Simulation summary

- Sr2SO5 in C2: LAK formation energy per atom -1.84 eV/atom
- Ca2AlO4 in I4/mmm, Cd substituting for Al, 1 in 5: HSE06 ΔE_sub 6.52 eV
- FrOsF6 in R-3: PBEsol (remark: doubtful) electron effective mass 5.66 m_e
- Cd3Zn4S4Se3 in R3m, neutral O_i, 42-atom simulation cell, with respect to the elemental phases: HSE06 (remark: doubtful: it includes the strain energy of another functional's geometry) ΔE_f 0.66 eV